First-principles data

According to PBEsol, HgZn2Sn in F-43m (at 3 gigapascals) has a calculated band-gap energy of 0.00 eV.
According to HSEsol, MgCdSn2O6 in R3 has a calculated band-gap energy of 3.05 eV.
Experiment gives unstrained AgInS2 (chalcopyrite, I-42d) a band gap of 1.87 eV (300 K). At the HSE06@PBE level, chalcopyrite AgInS2 in I-42d (-3% biaxial strain in the (110) plane, other dimensions held) shows a calculated band-gap energy of 1.50 eV.
According to LDA, Ge7Si3 in R3m has a calculated band-gap energy of 0.44 eV.
According to LAK, La2ZnTi3O10 in I-4m2 ((001) plane strained biaxially by +1%, remaining dimensions unchanged) has a calculated band-gap energy of 2.73 eV.
According to PBE, In3Al2BN6 in P31m has a calculated band-gap energy of 0.89 eV.
At the rev-vdW-DF2 level, Ge2Sc2Te5 in P-3m1 shows a calculated band-gap energy of 0.64 eV.
According to revTPSS, RuNi2AgAl4 in P4/mmm has a calculated band-gap energy of 0.00 eV.
At the HSE06@PBE level, lead zirconium oxide in Amm2 (biaxially strained by +0.8% in the (001) plane) shows a calculated band-gap energy of 3.66 eV.
At the GFN1-xTB (tight binding) level, an ultrathin sheet of TiMoSe4 (remark: doubtful: so small a gap may close between the k-points) shows a calculated band-gap energy of 0.05 eV.
According to PBE0@PBE, Hf3ZrO8 in Cmmm (at 7.5 GPa) has a calculated band-gap energy of 6.19 eV.
At the PBE level, PbAl2ZrO6 in R32 shows a calculated band-gap energy of 2.19 eV.
According to LDA (VWN), Sc5AlN6 in C2/m (remark: doubtful: the gap is so narrow that the bands may be crossed or inverted) has a calculated band-gap energy of 0.04 eV.
According to B3LYP, TiGeO4 in Cmmm has a calculated band-gap energy of 3.05 eV.
According to r²SCAN, MgAc4HgGe2 in R-3m has a calculated band-gap energy of 0.00 eV.
According to PBE, CaBe2CS in P3m1 (+2.4% biaxial strain in the (0001) plane) has a calculated band-gap energy of 1.34 eV.